Calculated properties

WC gives NaCl-type lithium hydride (110) (14.2 Å film) (remark: doubtful: it includes the strain energy of another functional's geometry) a γ_surf of 0.80 J m⁻².

DFT (PBEsol) gives the (100) surface of YSc2InN4 (I-4m2) (11.5 Å film) a γ_surf of 1.06 J m⁻².

optB86b-vdW gives tetragonal ditantalum nitride (110) (I41/amd, no. 141) (7.7 Å film) (remark: doubtful: it includes the strain energy of another functional's geometry) a γ_surf of 3.43 J m⁻².

DFT (PBEsol) gives the (001) surface of Ga2Al2GeO8 (C2/m) (7.6 Å film) a γ_surf of 1.39 J m⁻².

PET-MAD-S 1.6 (machine-learned potential) gives tetragonal NbSiAs (100) (P4/nmm, no. 129) (8.8 Å film) a γ_surf of 2.03 J m⁻².

LAK predicts that pyrite-type magnesium ditelluride (111) (4.1 Å film) (remark: doubtful: it includes the strain energy of another functional's geometry) has a γ_surf of 0.77 J m⁻².

DFT (PBEsol) predicts that the (11-20) surface of ferroelectric LiNbO3 (R3c) (5.1 Å film) has a γ_surf of 0.95 J m⁻².

DFT-LDA predicts that tetragonal Sc2InN3 (110) (I4/mmm, no. 139) (6.7 Å film) has a γ_surf of 1.27 J m⁻².

PBE+D3(BJ) predicts that the (110) surface of Li3As (Fm-3m) (15.2 Å film) (remark: doubtful: it includes the strain energy of another functional's geometry) has a γ_surf of 1.02 J m⁻².

PET-MAD-S 1.6 (machine-learned potential) gives orthorhombic indium antimonide (010) (Pmmn, no. 59) (12.2 Å film) (remark: doubtful) a γ_surf of 0.33 J m⁻².

EAM (force field) predicts that trigonal W2Ta (10-10) (P-3m1, no. 164) (3.9 Å film) has a γ_surf of 2.88 J m⁻².

MACE-MPA-0 (machine-learned potential) gives the (11-20) surface of HfNbCN (P-6m2) (3.7 Å film) a γ_surf of 1.85 J m⁻².

PET-OMat-S+D3(BJ) (machine-learned potential) predicts that tetragonal In2GaSb3 (100) (I-4m2, no. 119) (6.8 Å film) has a γ_surf of 0.58 J m⁻².

DFT (PBE) gives γ-molybdenum monocarbide (11-20) (P-6m2, no. 187) (4.3 Å film) (remark: doubtful: it includes the strain energy of another functional's geometry) a γ_surf of 3.56 J m⁻².

MACE-MPA-0+D3(BJ) (machine-learned potential) gives monoclinic CdSbS2Br (010) (C2/m, no. 12) (7.8 Å film) a γ_surf of 0.46 J m⁻².

MACE-MPA-0 (machine-learned potential) gives antifluorite magnesium germanide (111) (Fm-3m, no. 225) (3.7 Å film) a γ_surf of 0.67 J m⁻².

DFT (PBEsol) predicts that orthorhombic cesium selenide (001) (Pnma, no. 62) (21.4 Å film) has a γ_surf of 0.18 J m⁻².

DFT (PBE) gives the (010) surface of ZrTaMo (Cmmm) (20.8 Å film) a γ_surf of 1.78 J m⁻².

PET-OMAD-S (machine-learned potential) predicts that rhombohedral TaCu (10-10) (R-3m, no. 166) (4.0 Å film) has a γ_surf of 2.15 J m⁻².

DFT (PBEsol) gives monoclinic GeCSi6 (010) (Cm, no. 8) (7.4 Å film) (remark: doubtful: it includes the strain energy of another functional's geometry) a γ_surf of 1.39 J m⁻².

DFT-LDA predicts that the (11-20) surface of KBiS2 (R-3m) (6.1 Å film) (remark: doubtful: it includes the strain energy of another functional's geometry) has a γ_surf of 0.67 J m⁻².

DFT (PBEsol) predicts that orthorhombic Ga2AlSb3 (100) (Imm2, no. 44) (4.3 Å film) has a γ_surf of 0.50 J m⁻².

PET-MAD-S 1.6 (machine-learned potential) predicts that orthorhombic ZrVP (001) (Pnma, no. 62) (7.8 Å film) has a γ_surf of 2.44 J m⁻².

r2SCAN meta-GGA predicts that tetragonal CoPdGe (100) (P4/nmm, no. 129) (3.6 Å film) (remark: doubtful: it includes the strain energy of another functional's geometry) has a γ_surf of 1.45 J m⁻².

DFT (PBEsol) predicts that trigonal TiNb3Ru6Al2 (10-10) (P-3m1, no. 164) (11.3 Å film) has a γ_surf of 2.94 J m⁻².

DFT (PBE) gives monoclinic RuNiSi2 (001) (P21, no. 4) (4.6 Å film) (remark: doubtful: it includes the strain energy of another functional's geometry) a γ_surf of 1.76 J m⁻².

DFT (PBE) gives 2H-LiNbS2 (10-10) (P63/mmc, no. 194) (11.5 Å film) (remark: doubtful: it includes the strain energy of another functional's geometry) a γ_surf of 1.47 J m⁻².

DFT (PBEsol) predicts that rhombohedral TiRh (11-20) (R-3m, no. 166) (5.9 Å film) has a γ_surf of 1.97 J m⁻².

MACE-MPA-0+D3(BJ) (machine-learned potential) gives orthorhombic In2GaP2As (010) (Imm2, no. 44) (6.1 Å film) a γ_surf of 0.85 J m⁻².

DFT-LDA gives ε-Ag3Sn (100) (Pmmn, no. 59) (4.8 Å film) a γ_surf of 1.07 J m⁻².

SevenNet-l3i5 (machine-learned potential) predicts that the (001) surface of Sr2CuO4 (I4/mmm) (12.2 Å film) has a γ_surf of 0.45 J m⁻².

r2SCAN meta-GGA predicts that hexagonal vanadium disilicide (0001) (8.5 Å film) (remark: doubtful: it includes the strain energy of another functional's geometry) has a γ_surf of 2.11 J m⁻².